Computed values

GaSiAsSe [P3m1]; r2SCAN+rVV10; Ga 4s electron count per atom (filled states) 1.1; centre of gravity of the occupied Ga 4s states with respect to the top of the valence band -7.55 eV; Ga 4p electron count per atom (filled states) 1.8; Si 3p electron count per atom (filled states) 2.6; As 4s electron count per atom (filled states) 1.6; centre of gravity of the occupied As 4s states with respect to the top of the valence band -10.91 eV